Calculated properties

Task: estimate the PBEsol result for GaAl₅N₆ (space group P31m) (uniaxial strain ε = -1.5% along [0001]).
Answer: mean transverse strain 0.324 %